DFT results

r2SCAN+D3(BJ) run on Sc3Rh (Pnma), (110) surface, 7.8 Å thick layer finished: surface energy = 1.68 J/m2
WC run on LaRhNiSi2 (P4/nmm), (100) surface, 8.2 Å thick layer (remark: doubtful: it includes the strain energy of another functional's geometry) finished: surface energy = 1.75 J/m2
MS-B86bl run on MgSc2Au2 (P4/mbm), (100) surface, 11.5 Å film (remark: doubtful: it includes the strain energy of another functional's geometry) finished: surface energy = 1.48 J/m2
r²SCAN run on CaNi2P4 (Fddd), (100) surface, 6.4 Å thick layer finished: surface energy = 0.88 J/m2
LDA run on ordered AlP0.6As0.4 (C2), (100) surface, 8.8 Å thick layer (remark: doubtful: it includes the strain energy of another functional's geometry) finished: surface energy = 1.53 J/m2
GGA-PBEsol run on Ag3SeF2 (Immm), (010) surface, 7.7 Å thick layer finished: surface energy = 0.36 J/m2
HSE run on SrCa2MgAu4 (R-3m), (10-10) surface, 5.7 Å thick layer (remark: doubtful: it includes the strain energy of another functional's geometry) finished: surface energy = 0.64 J/m2
PET-OMat-S (machine-learned potential) run on ullmannite-type IrSbS, (001) surface, 6.0 Å thick layer finished: surface energy = 0.98 J/m2
r²SCAN run on Mg3MoN3 (Cmcm), (001) surface, 4.4 Å thick layer finished: surface energy = 0.99 J/m2
GGA-PBEsol run on ThCr2Si2-type BaRu2As2, (101) surface, 11.8 Å thick layer finished: surface energy = 1.42 J/m2
HSE run on TiMoSn (I4/mmm), (110) surface, 4.4 Å thick layer (remark: doubtful: it includes the strain energy of another functional's geometry) finished: surface energy = 1.69 J/m2
HSE run on Au5Cu6Zn (Immm), (001) surface, 17.7 Å film (remark: doubtful: it includes the strain energy of another functional's geometry) finished: surface energy = 1.12 J/m2